{"compound": "RuIr2TaSi2", "space_group": "I4mm, No. 107", "method": "HISS", "E_mix (ref. TaRu3Si2 and TaIr3Si2, both P4/mmm) [meV atom⁻¹]": -131.9}